DFT results

At the DFT-HSE06 level, W incorporated on the In sublattice in InGaZnO<sub>4</sub> (P2/m) (Ga and Zn ordered in rows, charge +1, spin 1, on the In site with 6 O at a mean 2.19 Å, about C2h symmetry, nucleus: In with 6 O at 2.14 to 2.24 Å, 3.33 Å from the atom with the most spin, mean of 4 alike) (remark: sensitive to the k-mesh; the isotropic part lacks core polarization) shows a principal ¹¹⁵In hyperfine coupling constant of smallest magnitude of 231 MHz, an intermediate-magnitude principal value of the ¹¹⁵In hyperfine tensor of 232 MHz and a largest-magnitude principal component of the indium-115 hyperfine interaction of 240 MHz.